Computed values

## rock-salt AlAs
GGA-PBEsol results
volumetric mass density: 4.674 g/cm^3
mean distance to the closest neighbouring atom: 2.626 Å
lattice parameter a: 5.252 Å
average Al-site bond length (6 nearest neighbors): 2.626 Å
measured: AlAs (F-43m): density 3.79 g/cm³ (298 K)

## ordered Hf0.5Ti0.5O2 (P-4m2), at a pressure of 6 GPa
DFT-LDA results
remark: doubtful
harmonic mean of the directional hole effective masses: 1.436 m0

## CuPt-ordered GaAlAs2 (R3m)
HSE06@PBE results
calculated band gap: 1.36 eV

## Ba2AlTaO6 (Fm-3m), started as Fm-3m
MACE-MPA-0 (machine-learned potential) results
longitudinal wave velocity of the polycrystalline aggregate: 6.214 km/s
aggregate shear-wave velocity VS: 3.560 km/s
θD from elastic constants: 500.3 K

## Al2GaN2Sb (P21)
GGA-PBE results
average volume per atom: 15.3 Å³/atom

## Cu4LaLiGe4 (P4mm)
r2SCAN meta-GGA results
DOS near EF (about ±0.2 eV): 0.396 states/eV per atom

## rhombohedral CrBr3
rev-vdW-DF2 results
lattice parameter a: 6.322 Å
cell length c: 18.22 Å
volumetric mass density: 4.609 g/cm^3
mean distance to the closest neighbouring atom: 2.503 Å
minimum first-shell distance around Cr: 2.503 Å
d_max from Cr to its first coordination shell: 2.505 Å
measured: a = 6.308 Å (BiI3 type), density 4.68 g/cm³

## PbCl2-type CaF2
PBEsol+D3(BJ) results
harmonic mean of the directional hole effective masses: 2.181 m0